Calculated properties

r2SCAN ΔSCF on r2SCAN+rVV10 geometries run on CH₃-functionalized α-cristobalite SiO₂(101) with 4.9 Si–CH₃ sites/nm², F atom (bonded to Si of the surface) of reacted XeF2 (split into CH3FXe (with CH3 from the slab, with no bond to the surface) and F (on Si)), areal coverage of 0.61 per square nanometer (remark: not checked against measurements; other products may be lower) finished: ΔBE(F 1s) vs. F bonded to Xe in XeF₂(g) = 0.35 eV, initial-state term of ΔEB(F 1s) relative to F attached to Xe in XeF₂ gas = 0.11 eV, electronic relaxation part of the fluorine 1s XPS shift, referenced to F attached to Xe in XeF₂ vapour = 0.24 eV